Simulation summary

At the PBEsol level, ordered Sc0.6In0.4N (Immm) shows a hole conductivity effective mass (directional harmonic mean) of 0.451 m0, a Voigt–Reuss–Hill shear modulus of 122.2 GPa and a VRH Young's modulus of 304.4 GPa.

At the PBEsol level, the magnesium zinc oxide MgZn5O6 (P3m1) (remark: doubtful: the differences between the cells may be largely numerical noise or rounding) shows a hole conductivity effective mass (directional harmonic mean) of 0.578 m0.

According to PBEsol+D3(BJ), the magnesium zinc oxide MgZn2O3 (Cmc2_1) (remark: doubtful) has a hole conductivity effective mass (directional harmonic mean) of 0.793 m0.

At the optB88-vdW level, In2GaAl3P6 (P-4m2) (-1% biaxial strain in the (110) plane) shows a hole conductivity effective mass (directional harmonic mean) of 0.269 m0.

According to WC, matlockite (PbFCl) (P4/nmm) (-1.5% biaxial strain in the (001) plane) (remark: doubtful) has a hole conductivity effective mass (directional harmonic mean) of 0.947 m0.

At the PBE level, Hf3SnO8 (P4/mmm) shows a hole conductivity effective mass (directional harmonic mean) of 0.871 m0.

At the vdW-DF-cx level, Na2H3CO4F (P2_1/m) (under biaxial strain of +2% in the (010) plane, other dimensions fixed) (remark: doubtful) shows a hole conductivity effective mass (directional harmonic mean) of 6.483 m0.

According to WC, cubic SrSnO3 (Pm-3m) (remark: doubtful) has a hole conductivity effective mass (directional harmonic mean) of 1.010 m0.

At the SCAN level, HfGeO4 (P-4m2) (remark: doubtful) shows a hole conductivity effective mass (directional harmonic mean) of 1.549 m0.

At the r2SCAN level, Hf2TiGeO8 (P2) (uniaxial strain ε = +0.75% along [001]) (remark: doubtful) shows a hole conductivity effective mass (directional harmonic mean) of 3.002 m0.

According to LDA, ordered Al0.75In0.25N (Pm-3m) (uniaxial strain ε = -3% along [110]) (remark: doubtful) has a hole conductivity effective mass (directional harmonic mean) of 0.407 m0.

According to PBE, BaMgTe2O7 (Ama2) (uniaxial strain ε = +1.5% along [100]) (remark: doubtful) has a hole conductivity effective mass (directional harmonic mean) of 1.980 m0.

At the LDA level, SnSi7C8 (Pm) (+4.5% shear strain between [010] and [100]) shows a hole conductivity effective mass (directional harmonic mean) of 0.708 m0.

At the r2SCAN level, Al2PAs (R3m) shows a hole conductivity effective mass (directional harmonic mean) of 0.312 m0.

According to LDA, In3AlO6 (R3) (+2% biaxial strain in the (10-10) plane) (remark: doubtful) has a hole conductivity effective mass (directional harmonic mean) of 1.820 m0 and an energy relative to the unstrained structure of 7.633 meV/atom.

According to PBEsol, Mg2Ge2N3Cl3 (R3) has a hole conductivity effective mass (directional harmonic mean) of 1.316 m0.

According to PBE, Al7As4Sb3 (R3m) (under biaxial strain of -4.5% in the (0001) plane, other dimensions fixed) (remark: doubtful: the gap is so narrow that the bands may be inverted) has a hole conductivity effective mass (directional harmonic mean) of 0.282 m0.

At the LDA level, CuPt-ordered In0.5Ga0.5P (R3m) shows a hole conductivity effective mass (directional harmonic mean) of 0.160 m0.

According to revPBE, InAlSb2 (P-4m2) (+2% biaxial strain in the (110) plane, other dimensions held) (remark: doubtful: the gap is so narrow that the bands may be inverted) has a hole conductivity effective mass (directional harmonic mean) of 0.053 m0.

At the PBEsol level, the lutetium niobium oxide LuNbO4 (Cmmm) (remark: doubtful) shows a hole conductivity effective mass (directional harmonic mean) of 2.365 m0.

At the TPSS level, CuAsF4 (R-3m) (remark: doubtful) shows a hole conductivity effective mass (directional harmonic mean) of 5.010 m0.

At the revPBE level, a two-dimensional crystal of YInTe2Cl2 (under an in-plane biaxial strain of +4.8%) shows a hole conductivity effective mass (directional harmonic mean) of 0.931 m0.

At the PBEsol level, the beryllium zinc telluride BeZn3Te4 (R3m) shows a hole conductivity effective mass (directional harmonic mean) of 0.224 m0.

At the PBEsol level, ordered Ba0.5Ca0.5ZrO3 (I-42m) (lattice fixed to that of SrCaZr2O6) shows a hole conductivity effective mass (directional harmonic mean) of 1.245 m0.